Calculated properties

| Formula | Case | Functional | Remark | Result |
|---|---|---|---|---|
| O vacancy near an interface of the Hf₀.₅Zr₀.₅O₂/SiO₂/Si(001) stack | 1.1 Å into the amorphous Hf0.5Zr0.5O2 from interface 2, the first interface of SiO2 with Hf0.5Zr0.5O2, at a site bonded to 1 Hf + 2 Zr | TASK | one site in one model; not converged with the cell's size; a lower structure may be missing; the same calculation in HSE06 missed its lab check | effective correlation energy U (charge +1) -0.12 eV |
| amorphous In-Ga-Zn oxide (In:Ga:Zn = 10:1:1) | defect-free, quenched sample 6 | r2SCAN ΔSCF | such values missed their lab check; a learned potential made the glass | change in the mean binding-energy difference O 1s less In 3d (relative to crystalline In2O3) -0.07 eV; change in the mean binding-energy difference O 1s less Ga 2p (relative to crystalline β-Ga2O3) -0.58 eV; change in the mean binding-energy difference O 1s less Zn 2p (relative to crystalline ZnO) -0.52 eV |